Compound & System & Theory & Remark & Result \\
\hline
hydroxylated α-cristobalite SiO₂(101) with 4.9 single silanols per nm² & etch step (*O)3Si(OH) + SF4(g) → (*O)3SiF + SF3(OH)(g) (SF4 replacing OH), lateral cell area of 1.63 nm² & ωB97M-V//r²SCAN+rVV10 & not checked against measurements & E_ads before reaction (negative = bound) -0.47 eV; ΔE_r from isolated reactants to desorbed products -0.48 eV; reaction energy from the separated reactants to the separated products, at the best site found -0.59 eV; reaction energy to the adsorbed products, referenced to the separated reactants, excluding desorption -0.48 eV; product desorption energy -0.01 eV \\
Si(100)-(2×1) bearing one H and one OH per dimer, with the OH groups lined up along one side of the row & etch step (*Si)2(*SiH)Si(OH) + HBr(g) → (*Si)2(*SiH)SiBr + H2O(g) (HBr replacing OH), lateral cell area of 1.18 nm² & rev-vdW-DF2//r²SCAN+rVV10 & not checked against measurements & E_ads before reaction (negative = bound) -0.48 eV; ΔE_r from isolated reactants to desorbed products -0.30 eV; reaction energy to the adsorbed products, referenced to the separated reactants, excluding desorption -0.63 eV; product desorption energy 0.34 eV \\